## 1T-SnSSe, +1.2% biaxial strain in the (0001) plane
PBE+D3(BJ) results
lattice parameter a: 3.800 Å
cell length c: 5.834 Å
mass density: 5.230 g cm⁻³
mean nearest-neighbour distance: 2.656 Å
shortest Sn–neighbor distance in the first coordination shell: 2.629 Å
longest Sn–X distance (X = first-shell neighbor): 2.711 Å

## MnCuSbO₄ in Pnma
PBE+U results
lattice parameter a: 11.43 Å
b: 6.179 Å
cell length c: 5.461 Å

## ordered In₂S₁.₅Te₁.₅ in C2/m
r2SCAN+rVV10 results
lattice parameter a: 19.98 Å
b: 3.965 Å
cell length c: 7.062 Å
mass density: 5.599 g cm⁻³
mean nearest-neighbour distance: 2.667 Å
conventional-cell β: 95.91 degrees

## Co₆WTa in P6̄m2, -3% uniaxial strain along [0001]
PBEsol results
lattice parameter a: 5.110 Å
cell length c: 3.944 Å
mass density: 13.38 g cm⁻³
mean nearest-neighbour distance: 2.438 Å
shortest W–neighbor distance in the first coordination shell: 2.494 Å
longest W–X distance (X = first-shell neighbor): 2.556 Å

## TaS₂, two-dimensional (2D) nanosheet
PBE results
lattice parameter a: 3.377 Å
mean nearest-neighbour distance: 2.481 Å
thickness between the outermost atoms: 3.068 Å

## Hf₂CSi in R3̄m, -2% biaxial strain in the (0001) plane
PBE results
lattice parameter a: 3.231 Å
cell length c: 20.32 Å
mass density: 10.77 g cm⁻³
mean nearest-neighbour distance: 2.400 Å
shortest Si–neighbor distance in the first coordination shell: 2.812 Å
longest Si–X distance (X = first-shell neighbor): 2.812 Å

## CuSbPCl in P3m1, -2.25% biaxial strain in the (0001) plane
PBE+D3(BJ) results
lattice parameter a: 3.638 Å
cell length c: 6.938 Å
mass density: 5.256 g cm⁻³
mean nearest-neighbour distance: 2.521 Å
shortest Sb–neighbor distance in the first coordination shell: 2.614 Å
longest Sb–X distance (X = first-shell neighbor): 2.886 Å

## GeSi₅ in P3m1
PBE results
lattice parameter a: 3.898 Å
cell length c: 9.546 Å
mass density: 2.817 g cm⁻³
mean nearest-neighbour distance: 2.375 Å

## ordered NbW₀.₅Mo₀.₅ in P2/m, -3.6% biaxial strain in the (100) plane
LDA results
lattice parameter a: 2.888 Å
b: 4.319 Å
cell length c: 5.076 Å
mass density: 12.40 g cm⁻³
mean nearest-neighbour distance: 2.665 Å
shortest W–neighbor distance in the first coordination shell: 2.672 Å

## ZrMoS5 in Pm
PBE results
remark: doubtful: the cell's symmetry or starting geometry may have kept it from a lower structure
lattice parameter a: 4.798 Å
b: 4.557 Å
cell length c: 7.826 Å
mass density: 3.383 g cm⁻³
mean nearest-neighbour distance: 2.376 Å
conventional-cell β: 94.48 degrees

## CuNaO in P4/mmm
PBE results
lattice parameter a: 3.469 Å
cell length c: 3.660 Å
mass density: 3.866 g cm⁻³
mean nearest-neighbour distance: 2.038 Å

## Ge5Si in P3m1
r2SCAN results
lattice parameter a: 3.982 Å
cell length c: 9.746 Å
mass density: 4.854 g cm⁻³
mean nearest-neighbour distance: 2.426 Å

## ordered NiGe₀.₃₇₅Si₀.₆₂₅ in Pm
PBEsol results
lattice parameter a: 5.222 Å
b: 3.356 Å
cell length c: 11.22 Å
mass density: 6.989 g cm⁻³
mean nearest-neighbour distance: 2.285 Å
conventional-cell β: 90.07 degrees

## NiCo₅Fe₄ in P4/mmm
r2SCAN results
lattice parameter a: 2.829 Å
cell length c: 14.06 Å
mass density: 8.512 g cm⁻³
mean nearest-neighbour distance: 2.432 Å
shortest Co–neighbor distance in the first coordination shell: 2.413 Å
longest Co–X distance (X = first-shell neighbor): 2.829 Å

## CrBr₂ in P1̄
PBE+D3(BJ) results
lattice parameter a: 3.568 Å
b: 3.889 Å
cell length c: 6.196 Å
mass density: 4.572 g cm⁻³
mean nearest-neighbour distance: 2.517 Å
shortest Cr–neighbor distance in the first coordination shell: 2.517 Å
experimental value: CrBr2 (C2/m): density 4.356 g/cm³

## Ni₂CrHo₂Si₅ in Ibam
PBE results
lattice parameter a: 9.681 Å
b: 11.34 Å
cell length c: 5.515 Å